Simulation summary

vacancy-compensated Sc-doped Pca2₁ ZrO2, Sc on 6.25% of cation sites and vacancies on 1.56% of O sites, (111) epitaxial film, +2% biaxial strain, alloy modeled by one Zr30Sc2O63 SQS, polarization reversal of 32 formula units along the lowest path found without constraints
functional: DFT (LDA)
remark: not checked against measurements
ferroelectric switching energy barrier: 11.4 meV per formula unit

vacancy-compensated La-doped Pca2₁ Hf0.5Zr0.5O2, La on 6.25% of cation sites and vacancies on 1.56% of O sites, (001) thin film, in-plane biaxial strain +1%, one Hf15Zr15La2O63 quasirandom supercell, homogeneous ferroelectric switching with the path passing through the tetragonal polymorph
functional: DFT (r2SCAN)
remark: not checked against measurements; the tetragonal structure is no minimum here, so the path may pass by others
ferroelectric switching energy barrier: 60.2 meV per formula unit
energy of the polarization-reversed state with respect to the starting state, for a fixed dopant arrangement: 38.6 meV per formula unit
P_s = ΔP/2 along the c axis: 41.3 μC/cm2

Ce-doped polar orthorhombic Hf0.5Zr0.5O2 (Pca2₁) with Ce on 6.25% of cation sites, (111) epitaxial film, -1% biaxial strain, alloy modeled by one Hf15Zr15Ce2O64 SQS, polarization reversal of 32 formula units along the lowest path found without constraints
functional: DFT (LDA)
remark: not checked against measurements
ferroelectric switching energy barrier: 32.4 meV per formula unit

wurtzite ZnO doped with 33.3% Mg on the cation sites, (0001)-oriented film at -1% epitaxial strain, biaxial, one Zn32Mg16O48 special quasirandom structure, uniform switching through the hexagonal layered (h-BN-type) phase
functional: DFT-PBEsol
remark: not checked against measurements
ferroelectric switching energy barrier: 253.3 meV per formula unit
energy of the polarization-reversed state with respect to the starting state, for a fixed dopant arrangement: -0.1 meV per formula unit

vacancy-compensated Y-doped Pca2₁ Hf0.5Zr0.5O2, Y on 6.25% of cation sites and vacancies on 1.56% of O sites, biaxially strained (0%) (111) film, single Hf15Zr15Y2O63 SQS, coherent polarization reversal by exchange of the polar and nonpolar spacer layers
functional: DFT-PBEsol
remark: not checked against measurements
ferroelectric switching energy barrier: 45.7 meV per formula unit
energy of the polarization-reversed state with respect to the starting state, for a fixed dopant arrangement: 16.7 meV per formula unit
P_s = ΔP/2 along the c axis: 49.1 μC/cm2

vacancy-compensated Gd-doped Pca2₁ ZrO2, Gd on 6.25% of cation sites and vacancies on 1.56% of O sites, biaxially strained (-3%) (001) film, single Zr30Gd2O63 SQS, coherent polarization reversal by exchange of the polar and nonpolar spacer layers
functional: DFT (r2SCAN)
remark: not checked against measurements
ferroelectric switching energy barrier: 28.3 meV per formula unit
energy of the polarization-reversed state with respect to the starting state, for a fixed dopant arrangement: 16.2 meV per formula unit
P_s = ΔP/2 along the c axis: 53.7 μC/cm2

polar orthorhombic HfO2 (No. 29) with 6.25% of the anions replaced by N and 3.12% of the O sites vacant to balance charge, Hf32O58N4 cell at zero stress, coherent polarization reversal in which polar layers become spacers and vice versa
functional: DFT (r2SCAN)
remark: not checked against measurements
ferroelectric switching energy barrier: 55.1 meV per formula unit
energy of the polarization-reversed state with respect to the starting state, for a fixed dopant arrangement: 34.0 meV per formula unit
P_s = ΔP/2 along the c axis: 45.4 μC/cm2

polar o-ZrO2 (Pca21) with 12.5% La on the cation sublattice, 3.12% compensating vacancies on the O sublattice and sequential dopant filling of neighboring cation planes normal to the a axis, polarization flipped uniformly in a stress-free Zr28La4O62 cell, Pbcm route with oxygen moving to the other side of the cation planes
functional: DFT-PBEsol
remark: not checked against measurements; a more distorted form of the stress-free polar phase is lower; includes an atom's hop to another site
ferroelectric switching energy barrier: 165.7 meV per formula unit
energy of the polarization-reversed state with respect to the starting state, for a fixed dopant arrangement: 33.0 meV per formula unit
P_s = ΔP/2 along the c axis: 69.2 μC/cm2

wurtzite AlN doped with 16.7% B on the cation sites, (0001) epitaxial film, +1% biaxial strain, alloy modeled by one Al40B8N48 SQS, polarization reversal of 48 formula units along the lowest path found without constraints
functional: DFT (r2SCAN)
remark: not checked against measurements
ferroelectric switching energy barrier: 72.9 meV per formula unit

polar orthorhombic (Pca21) Hf0.5Zr0.5O2 with Ca on 3.12% of the cation sites and compensating vacancies on 1.56% of the O sites, (111) film at -1% biaxial strain, one quasi-random Zr16Hf15CaO63 cell, lowest unconstrained path found for polarization reversal in 32 formula units
functional: HSE06 on r2SCAN+rVV10 geometries
remark: not checked against measurements
ferroelectric switching energy barrier: 41.0 meV per formula unit

polar orthorhombic ZrO2 (space group Pca2₁), (001) film, biaxial strain ε = -1%, uniform switching, spacer layer becoming polar and polar layer becoming spacer
functional: r2SCAN+rVV10
remark: not checked against measurements
ferroelectric switching energy barrier: 45.2 meV per formula unit
P_s = ΔP/2 along the c axis: 57.2 μC/cm2

vacancy-compensated Sr-doped Pca2₁ HfO2, Sr on 3.12% of cation sites and vacancies on 1.56% of O sites, (001) thin film, in-plane biaxial strain +3%, one Hf31SrO63 quasirandom supercell, homogeneous ferroelectric switching along the Pbcm path in which O²⁻ penetrates the cation planes
functional: r2SCAN+rVV10
remark: not checked against measurements
ferroelectric switching energy barrier: 169.2 meV per formula unit
energy of the polarization-reversed state with respect to the starting state, for a fixed dopant arrangement: 0.0 meV per formula unit
P_s = ΔP/2 along the c axis: 72.4 μC/cm2

vacancy-compensated Mg-doped Pca2₁ Hf0.5Zr0.5O2, Mg on 3.12% of cation sites and vacancies on 1.56% of O sites, (111) thin film, in-plane biaxial strain +1%, one Zr16Hf15MgO63 quasirandom supercell, homogeneous ferroelectric switching along the Pbcm path in which O²⁻ penetrates the cation planes
functional: DFT (r2SCAN)
remark: not checked against measurements
ferroelectric switching energy barrier: 160.8 meV per formula unit
energy of the polarization-reversed state with respect to the starting state, for a fixed dopant arrangement: -0.5 meV per formula unit
P_s = ΔP/2 along the c axis: 69.1 μC/cm2

wurtzite GaN doped with 8.33% Er on the cation sites, fully relaxed, one Ga44Er4N48 SQS, uniform switching through the layered hexagonal (P6_3/mmc) structure
functional: DFT (r2SCAN)
remark: not checked against measurements
ferroelectric switching energy barrier: 423.7 meV per formula unit
energy of the polarization-reversed state with respect to the starting state, for a fixed dopant arrangement: 0.2 meV per formula unit
P_s = ΔP/2 along the c axis: 127.3 μC/cm2

polar orthorhombic (Pca21) Hf0.5Zr0.5O2 with Mg on 3.12% of the cation sites and compensating vacancies on 1.56% of the O sites, stress-free, one quasi-random Zr16Hf15MgO63 cell, uniform polarization reversal with oxygen crossing the cation planes, through Pbcm
functional: HSE06 on r2SCAN+rVV10 geometries
remark: not checked against measurements
ferroelectric switching energy barrier: 171.5 meV per formula unit

vacancy-compensated La-doped Pca2₁ HfO2, La on 12.5% of cation sites and vacancies on 3.12% of O sites, zero pressure, single Hf28La4O62 SQS realization, uniform (no nucleation or domain walls) switching via Pbcm with through-plane O displacement past the cations
functional: r2SCAN+rVV10
remark: not checked against measurements; includes an atom's hop to another site
ferroelectric switching energy barrier: 184.9 meV per formula unit
energy of the polarization-reversed state with respect to the starting state, for a fixed dopant arrangement: 55.2 meV per formula unit
P_s = ΔP/2 along the c axis: 74.2 μC/cm2